Calculated properties

formula & case & functional & remark & energy barrier for the surface reaction from the adsorbed initial state [eV] \\
\hline
the reaction Ir(MeCp)(cod)* → Ir(cod)* + (MeCp)* on Ir(111) precovered with 5.0 O per nm² & 1.61 nm² cell, cod: 1,5-cyclooctadiene & RPBE//rev-vdW-DF2 & the barrier may be too high, as the path starts above the reactants' lowest state; the saddle is mainly another motion than the bond's breaking; the reactant is unbound in this method, so this means little & 1.92 \\
the reaction Rh(cyclo[CCH2CH2CHCHCH2CH2CH])* → Rh* + cyclo[CCH2CH2CHCHCH2CH2CH]* on Rh(211) precovered with 15.0 O per nm² & 1.07 nm² cell & rev-vdW-DF2 & this method missed its lab check on clean surfaces' barriers; the surface itself rearranges; the search may have missed a lower arrangement of the layer; a lower path may have been missed; only an estimate, as no saddle converged & 1.54 \\
bond-breaking step HCOOH* → CHOH* + oxygen adatom on ruthenium (10$\bar{1}$5) with a preadsorbed C$_2$H$_5$ density of 5.9 nm⁻² & supercell area of 1.35 nm² & rev-vdW-DF2 & this method missed its lab check on clean surfaces' barriers; the layer rearranges into a higher form than its reference, and a lower one may exist; the layer has a lower arrangement that the search missed; the search may have missed a lower arrangement of the layer & 1.03 \\